Calculated properties

| crystal | symmetry | system | theory | remark | result |
|---|---|---|---|---|---|
| V_OH defect (one H inside an O vacancy) in a-In-Ga-Zn-O with In:Ga:Zn = 3:1:2 | - | mean over sites | r²SCAN | a learned potential made the glass; not checked against measurements; the RPA puts such levels lower in energy; leaves out sites that trap nothing, so probably too deep for the whole film; some of its traps are shallow in r2SCAN, and may ionise in a larger cell | E_CBM - E(+/-) -1.15 eV; (+1/-1) charge transition level below the conduction band minimum, after any downhill hop in each charge state -1.32 eV |
| gaseous TaF4(OH) | - | name: tetrafluoro(hydroxo)tantalum | ωB97X-D3(BJ) | - | maximum F-Ta-O angle 118 degrees |
| amorphous HfO2 with 6.7 OH per nm² | - | reaction Hf(NMe2)4 → HfC8H24N4(H)* (in which the surface's O-H bond parts, with what it took from the surface in brackets; Hf(NMe2)4 = tetrakis(dimethylamido)hafnium) at a full inhibitor layer of hexanethiol (bound by HexSH + OH* → C6H13S* + H2O; 4.2 per nm²), 1.19 nm² cell, gas at 10 Pa | transition-state theory on optB88-vdW//r2SCAN+rVV10 | not checked against measurements; one patch of a glass that a learned potential made; other bonds change too; with estimated vibrations | decadic logarithm of the reverse reaction rate constant, k in s⁻¹, at 250 °C -0.3 |
| α-cristobalite SiO₂(101) slab terminated by 4.9 single Si–OH groups per nm² of surface | - | etch step (*O)2TiF2 + H2O(g) → (*O)TiF2(OH) + *OH (H2O breaking the Ti-O back bond; once the site has reacted with 1 HF; Ti in place of the reacting Si atom; the site also has a dative bond to *OH), 1.63 nm² cell | r2SCAN+rVV10 | this method missed its lab check on barriers | E_a (from the adsorbed state) 0.94 eV; transition state energy E_TS referenced to the free reactants 0.16 eV; backward activation energy E_a,b 0.18 eV |
| NH₂ on CoAl(110) with mixed Al/Co termination | - | 0.91 nm² cell | optB88-vdW//rev-vdW-DF2 | not checked against measurements | integral formation energy per adsorbate at 1.1 nm⁻², NH₃(g)/H₂(g) references -0.66 eV; integral formation energy per adsorbate at 4.4 nm⁻², NH₃(g)/H₂(g) references -0.61 eV; integral formation energy per adsorbate at 8.8 nm⁻², NH₃(g)/H₂(g) references -0.55 eV; integral formation energy per adsorbate at 9.9 nm⁻², NH₃(g)/H₂(g) references -0.43 eV; integral formation energy per adsorbate at 11.0 nm⁻², NH₃(g)/H₂(g) references -0.35 eV; integral formation energy per adsorbate at 13.2 nm⁻², NH₃(g)/H₂(g) references -0.09 eV |
| (110)-oriented bcc W/CsCl-type RuSi heterojunction | - | listed from the bottom up, matched at 11:6 surface cells, strained by up to 2.1%, each crystal's close-packed rows turned from the last one's by 9° | r²SCAN | an idealized interface | interlayer spacing between the lower W and the upper RuSi 2.30 angstrom; nearest-neighbor W-Si separation between the lower W and the upper RuSi 2.47 angstrom; nearest-neighbor W-Ru separation between the lower W and the upper RuSi 2.57 angstrom |
| gaseous ZrCp2Cl⁻ | - | singlet, anion of: chlorobis(cyclopentadienyl)zirconium | PBE0-D3(BJ)//ωB97X-D3(BJ) | a ground state's spin is unsure | electronic energy of the triplet state with respect to the singlet state -0.02 eV |
| Fe-doped, O-deficient tetragonal HfO₂ (P42/nmc) with Fe on 18.8% of cation sites and compensating vacancies on 4.69% of O sites | - | stress-free, one quasi-random Hf26Fe6O61 cell | DFT-LDA | not checked against measurements; the tetragonal cell is distorted, and is tetragonal only on average | smallest pseudocubic lattice constant 4.983 angstrom; length of the middle pseudocubic axis 5.011 angstrom; longest cell edge in the pseudocubic setting 5.065 angstrom |
| gas-phase dissociative ionization e⁻ + HfMe(NMe2)2 → HfMe(NMe2) + NMe2⁺ + 2 e⁻ | - | - | PBE0-D3(BJ)//ωB97X-D3(BJ) | not checked against measurements; the spin-orbit correction may lower a closed shell slightly too much; a ground state's spin is unsure; the ion is taken intact, though it has a lower isomer | thermochemical threshold at 0 K 12.59 eV |
| Cu6/4H-SiC(0001):H (one H on each top-layer Si) | - | lowest form found, unreacted with the surface | r2SCAN+rVV10 | this method missed its lab check; rests on an intact structure that is metastable against reacting with the surface | energy released per atom when isolated adatoms aggregate into the cluster (positive if exothermic) 1.60 eV; energy required to detach a single atom from the cluster onto the bare surface as an isolated adatom 2.36 eV; E_f/atom, referenced to the bulk metal 1.79 eV; binding energy per atom relative to free atoms (positive = bound) 2.35 eV; energy to split into supported clusters of 4 and 2 atoms 2.49 eV; energy to split into supported clusters of 3 and 3 atoms 2.70 eV |
| B/P co-doped amorphous silica (3 B and 2 P per 14 Si, Si₂₈B₆P₄O₇₅ supercell) | - | one H2 molecule, at one cell's bottleneck, in a ring of 5 Si, 1 B, 1 P and 7 O atoms, centred 2.27 Å from the nearest atom of the undisturbed glass, closest contact H to O 2.39 Å | PBE0-D3(BJ) on r2SCAN+rVV10 geometries | not checked against measurements; the glass is a bond-switching model; one of the path's saddles is unconfirmed, so the barrier may be too low | E_TS − E_gas for permeation (TS: highest point of the easiest path through the glass, gas: free-gas reference state) 0.17 eV; diffusion barrier (highest point on the lowest-barrier path through the glass, relative to the lowest-energy site) 0.32 eV |
| clean (111) facet of Cu | - | reaction HfCp2Me2 → C12H15Hf* + H* (by C-H scission; HfCp2Me2 = bis(cyclopentadienyl)dimethylhafnium), 0.88 nm² cell | r2SCAN+rVV10 | - | Bader net atomic charge of the reacting C at the saddle point -0.34 e; Bader net atomic charge of the reacting H at the saddle point -0.10 e |
| P at the Rh(111)/N-terminated wurtzite AlN(0001̄) coincidence interface | - | one solute atom per 0.75 nm², matched at 4:3 surface cells, rotated by 30°, AlN strained by -0.1% and -0.1% | RPBE | the same calculation in r2SCAN missed its lab check; an idealized interface, with no sites tried inside the AlN | Rice-Wang change in cleavage work per impurity atom (negative when embrittling), impurity left on the Rh side of the cleaved interface -0.16 eV |
| single Rh adatom on free-standing monolayer h-BN with an H-terminated six-atom ring vacancy (6 rim atoms, one H each) | - | - | r2SCAN+rVV10 | not checked against measurements; leaving the opening costs more | ΔE‡ for passage through the sheet from the most stable site 0.94 eV |
| Si | Fd-3m | As on Si's site at the extrinsic stacking fault on (111), charge +1 | r2SCAN (VASP) | not checked against measurements | segregation energy at the site closest to the fault plane (negative = bound) 0.018 eV; minimum segregation energy among sites near the fault, negative if attractive -0.021 eV |
| gas-phase reaction RuHF2 → RuF + HF | - | - | ωB97M(2)//PBE0-D3(BJ) | not checked against measurements; the saddle lies below the separated products | H_TS − H_reactants at 298 K, single step 148.8 kJ mol⁻¹ |